Calculated properties

Q: What does r2SCAN give for an O atom (bonded to 2 In, 1 Ga and 1 Zn; 3.26 Å from the defect) at an O vacancy holding two H (charge +2; as one H on metal and a hydroxyl; the missing O was bonded to 1 In, 1 Ga and 1 Zn; nearest metals Ga at 1.8 Å, Zn at 2.1 Å, In at 2.1 Å, Ga at 3.0 Å and Zn at 3.6 Å) in amorphous indium gallium zinc oxide with an atomic ratio of In:Ga:Zn = 2:1:1 (remark: not checked against measurements; a learned potential made the glass; includes a lasting rearrangement of the glass; without the cell's charged background, about 0.2 eV higher per unit of positive charge; with the core hole its sign may differ)?
A: The initial-state O 1s binding-energy shift (relative to its element's mean in the defect-free film) is 0.10 eV and the initial-state O 1s binding-energy shift (relative to the same atom without the defect) is -0.10 eV.